## amorphous In-Ga-Zn oxide (In:Ga:Zn = 1:3:6), O atom (bonded to 1 Ga and 2 Zn; 3.31 Å from the defect) at an O vacancy (charge +2; the missing O was bonded to 1 Ga and 3 Zn; nearest metals Zn at 2.0 Å, Zn at 2.0 Å, Ga at 2.2 Å, Zn at 2.8 Å and Ga at 3.0 Å)
HSE06 on r2SCAN geometries results
remark: such values missed their lab check; a learned potential made the glass; includes a lasting rearrangement of the glass; the sign means little, as η is near 1
¹⁷O NMR quadrupolar coupling parameter C_Q: 4.77 MHz

## a-Ga-Zn-O (cation ratio Ga:Zn = 5:1), O atom (bonded to 3 Ga; 1.84 Å from the defect) at an O vacancy with two H 2.7 and 4.2 Å away (charge +2; as one H on metal and a hydroxyl; the missing O was bonded to 3 Ga; the metals nearest to the vacant site are Ga at 2.0 Å, Ga at 2.1 Å, Ga at 2.4 Å, Ga at 2.8 Å and Ga at 3.4 Å)
r2SCAN meta-GGA results
remark: such values missed their lab check; a learned potential made the glass
¹⁷O NMR quadrupolar coupling parameter C_Q: 4.71 MHz
electric field gradient asymmetry parameter: 0.51